CuMn₂Pd₅ (I4/mmm, #139)
functional: r²SCAN
theoretical density: 10.15 g cm⁻³
energy above the convex hull of competing phases: 21 meV per atom
E_coh: 4.21 eV per atom
N(E_F): 0.53 per eV per atom

LiO₄PrTi (P4/nmm, #129)
functional: r²SCAN
theoretical density: 5.10 g cm⁻³
energy above the convex hull of competing phases: 11 meV per atom

B2 HfRh
functional: GGA-PBEsol
theoretical density: 13.84 g cm⁻³
energy above the convex hull of competing phases: 47 meV per atom
N(E_F): 0.91 per eV per atom

Hg₇In₃₂IrSe₂₄ (P1, #1)
functional: r²SCAN+rVV10
theoretical density: 6.58 g cm⁻³
energy above the convex hull of competing phases: 105 meV per atom
E_coh: 2.94 eV per atom
N(E_F): 0.10 per eV per atom

Mn₂O₅P (C2/c, #15)
functional: r²SCAN+U
theoretical density: 3.97 g cm⁻³
energy above the convex hull of competing phases: 21 meV per atom

Er2Rh3Ga5 (Ibam)
functional: r²SCAN
theoretical density: 9.48 g cm⁻³
energy above the convex hull of competing phases: -20 meV per atom
N(E_F): 0.36 per eV per atom

GeNbTc₂ (Fm3̄m, #225)
functional: r²SCAN
theoretical density: 10.03 g cm⁻³
energy above the convex hull of competing phases: 10 meV per atom
E_coh: 6.03 eV per atom
N(E_F): 0.60 per eV per atom

Y5Si2As2 (Cmce)
functional: r²SCAN
theoretical density: 5.09 g cm⁻³
energy above the convex hull of competing phases: 34 meV per atom
E_coh: 5.19 eV per atom
N(E_F): 0.71 per eV per atom